Compound, Symmetry, Functional, net magnetic moment μ [Bohr magnetons per atom]
Na4CO4, I-42m, DFT-PBE, 0.0
Co₂O(PO₄), C2/c, PBE0, 0.0